Simulation summary

When W substituted at the Ti position in non-crystalline TiB2 (mean of the per-site values) is calculated with PBEsol on r2SCAN geometries (remark: not checked against measurements; a learned potential made the glass; sites were chosen for an easy hop of the host's atom), the ΔE‡ for the hop into a neighboring Ti vacancy is 2.63 eV. We ran r2SCAN on Sb substituted at the Ti position in non-crystalline TiB2 (mean of the per-site values) (remark: not checked against measurements; a learned potential made the glass; other atoms move most in some hops; some hops end in hardly any well; sites were chosen for an easy hop of the host's atom) and found that its ΔE‡ for the hop into a neighboring Ti vacancy is 0.97 eV. When P on Ti's site in amorphous Ti42Si8N50 (mean over sites) is calculated with r2SCAN (remark: not checked against measurements; a learned potential made the glass; sites were chosen for an easy hop of the host's atom), the ΔE‡ for the hop into a neighboring Ti vacancy is 1.45 eV. When In substituted at the Ti position in non-crystalline Ti42Si8N50 (mean of the per-site values) is calculated with r2SCAN (remark: not checked against measurements; a learned potential made the glass; sites were chosen for an easy hop of the host's atom), the ΔE‡ for the hop into a neighboring Ti vacancy is 0.56 eV. We ran PBEsol on r2SCAN geometries on Ge substituted at the Ti position in non-crystalline Ti35Al15N50 (mean of the per-site values) (remark: not checked against measurements; a learned potential made the glass; some hops don't start from their lowest state; sites were chosen for an easy hop of the host's atom) and found that its ΔE‡ for the hop into a neighboring Ti vacancy is 0.41 eV. We ran r2SCAN on Re substituted at the Ti position in non-crystalline TiB2 (mean of the per-site values) (remark: not checked against measurements; a learned potential made the glass; sites were chosen for an easy hop of the host's atom) and found that its ΔE‡ for the hop into a neighboring Ti vacancy is 2.34 eV. When Be substituted at the Ti position in non-crystalline TiN (mean of the per-site values) is calculated with RPBE on r2SCAN geometries (remark: not checked against measurements; a learned potential made the glass; only 1 site gave a value; sites were chosen for an easy hop of the host's atom), the ΔE‡ for the hop into a neighboring Ti vacancy is 0.34 eV and the relative activation energy for vacancy hopping vs Ti (barrier difference less binding) is -0.51 eV. When Au substituted at the Ti position in non-crystalline Ti35Al15N50 (mean of the per-site values) is calculated with PBEsol on r2SCAN geometries (remark: not checked against measurements; a learned potential made the glass; sites were chosen for an easy hop of the host's atom), the ΔE‡ for the hop into a neighboring Ti vacancy is 0.57 eV.